Computed values

MACE-MPA-0 (machine-learned potential) gives Al9CuMoW (P312) a G_VRH of 70.57 GPa, a VRH Young's modulus of 182.1 GPa, an elastic stiffness constant C11 of 221.4 GPa, an elastic stiffness constant C12 of 106.0 GPa, an elastic stiffness constant C13 of 91.75 GPa and an elastic stiffness constant C33 of 285.9 GPa.

GGA-PBEsol predicts that Al3Ru2 (I4/mmm) has a density of electronic states g(E) within roughly 0.2 eV on either side of the Fermi level of 0.276 states/eV per atom.

r²SCAN gives Ag2CaCl6Ge (R3) a volume per atom of 25.2 Å^3/atom.

WC predicts that BaCsRbS4Th (P2/m) (at the lattice parameters of CsRbThPbS4) has a computed E_gap of 2.07 eV.

WC+SOC gives Si4GeSn3 (Cmm2) (+1.5% biaxial strain in the (001) plane) a density of electronic states g(E) within roughly 0.2 eV on either side of the Fermi level of 0.040 states/eV per atom.

PBEsol+D3+SOC predicts that Ga3P2As (I-4m2) (-3% biaxial strain in the (001) plane, other dimensions held) has a computed min. direct gap of 1.420 eV.

GGA-PBEsol predicts that ClFH4Mg2Rb2 (I4/mmm) has an incompressibility of 40 GPa.

GGA-PBEsol predicts that Cl6KPb2Tl (R3) ((10-10) biaxial strain, ε_∥ = +3%, ε_⊥ = 0) (remark: without LO-TO splitting) has a highest-frequency Γ mode without LO–TO splitting of 221 1/cm.

HSE predicts that MgO6SrWY (Cm) has a computed E_gap of 0.00 eV.

MN12-SX predicts that GaAl3P3Sb (Cm) has a computed E_gap of 1.02 eV.

GGA-PBEsol gives Ca2CdTe3 (P-3m1) a harmonic average of the effective mass of holes over crystal directions of 0.378 m0, a G_VRH of 21.88 GPa, a VRH Young's modulus of 56.47 GPa, an elastic stiffness constant C11 of 73.26 GPa and an elastic stiffness constant C12 of 30.09 GPa.

r²SCAN predicts that BeO (F-43m) has an average ε_∞ of 2.956, a static refractive index n(0) averaged over directions of 1.719 and an optical anisotropy Δn (n_e − n_o) of 0.000. In experiments on BeO (bromellite, P63mc), the refractive index is 1.725 and the size of the birefringence is 0.015 (at 589 nm). In experiments on BeO (wurtzite, P63mc), the electronic permittivity is 2.95.

r²SCAN gives Ir2MoTa (I-4m2) (at the lattice parameters of TaFeIr2) a lowest Γ-point phonon frequency excluding acoustic modes (imaginary reported as negative) of 123.4 1/cm.

PET-MAD-S 1.6 (machine-learned potential) gives Al3GeLa (I4mm) a G_VRH of 24.80 GPa, a VRH Young's modulus of 67.42 GPa, an elastic stiffness constant C11 of 109.9 GPa, an elastic stiffness constant C12 of 68.88 GPa, an elastic stiffness constant C13 of 61.56 GPa and an elastic stiffness constant C33 of 116.2 GPa.

PBEsol+SOC predicts that Ni3O6Pt (R3) (biaxially strained by +3% in the (0001) plane) has a computed E_gap of 0.16 eV.

LDA predicts that Al4AsGa3P6 (R3m) (remark: doubtful: it includes the strain energy of another functional's geometry) has an enthalpy of formation of -0.50 eV per atom.

LAK gives Al3Pd2Sr (P6/mmm) a density of electronic states g(E) within roughly 0.2 eV on either side of the Fermi level of 0.534 states/eV per atom.

optB88-vdW predicts that Cu3Ti-type Cu3Sn (remark: doubtful: it includes the strain energy of another functional's geometry) has an enthalpy of formation of 0.14 eV per atom. In the lab, Cu3Sn (Pmmn) shows a formation enthalpy of -32.8 kJ/mol (orthorhombic Cu3Ti type).

PET-MAD-S 1.6+D3(BJ) (machine-learned potential) predicts that BaMgP2Sr (Cm) has a polycrystalline transverse sound velocity of 2.812 km/s and a Debye temperature from elastic constants of 304.2 K.

GGA-PBEsol predicts that CaLaAg4 (Imm2) has a volume per atom of 22.9 Å^3/atom.

LDA predicts that InAl4P3As2 (I-4m2) (remark: without LO-TO splitting) has a highest-frequency Γ mode without LO–TO splitting of 449 1/cm.

LDA gives MgNiPtZn (F-43m) a volume per atom of 13.1 Å^3/atom.

rVV10 gives SnCl2 (C2/m) a lowest Γ-point phonon frequency excluding acoustic modes (imaginary reported as negative) of 19.81 1/cm.

HISS predicts that Ag4Zr (I4/m) has a volume per atom of 18.1 Å^3/atom.

LDA gives ordered Mg0.25Cd0.25Zn0.5S (P-42m) ((001) biaxial strain, ε_∥ = +2%, ε_⊥ = 0) an E_strain of 8.219 meV per atom and a mean in-plane stress σ_∥ (positive = tensile) of 3.068 GPa.

TM gives Sn2SrTe3 (P-3m1) a harmonic average of the effective mass of holes over crystal directions of 0.178 m0.

LDA gives ordered MgS0.5Se0.5 (P-4m2) (-1.2% axial strain in the [001] direction) a volume per atom of 23.6 Å^3/atom.

r²SCAN predicts that Fe2C (I4/mcm) (on the lattice of Fe2B) has a net spin moment of 1.70 μB per atom. In experiments on unstrained Fe2C (χ, C2/c), the saturation moment per atom is 1.17 μB.

LDA predicts that MoPtTi2 (Fm-3m) has a volume per atom of 14.6 Å^3/atom.

HSE predicts that FeMnZn4 (P4/mmm) (+0.8% axial strain in the [100] direction) has a computed E_gap of 0.00 eV.

GGA-PBEsol predicts that KBaRu2O6 (Pmmm) has a volume per atom of 12.1 Å^3/atom.

HISS predicts that GaNb2Sb3 (P-4m2) has a volume per atom of 19.9 Å^3/atom.